First-principles data

| Crystal | Symmetry | System | Theory | Electron affinity χ [eV] |
|---|---|---|---|---|
| ScGaN2 | P3m1 | (11-20) surface, 10.1 Å film | LAK | 2.27 |
| WSiC2 | R3m | (11-20)-oriented surface, 6.2 Å thin film | PBEsol | 4.71 |